First-principles data

When Sc5GeTe5 (space group C2/m) is calculated with r2SCAN+rVV10, the unscreened Drude plasma energy is 2.56 eV, the smallest principal value of unscreened ħω_p is 2.35 eV, the energy of the lowest plasmon mode is 0.75 eV, the width Δ(ħω) of the transparency band above the plasmon is 0.04 eV, the solar absorptivity of the opaque material is 63 % and the visible light transmission (VLT) through a 10 nm film is 35 %. We ran r2SCAN+rVV10 on monoclinic RbK2TlBr4 (space group P2/m) and found that its enthalpy of formation is -1.71 eV per atom.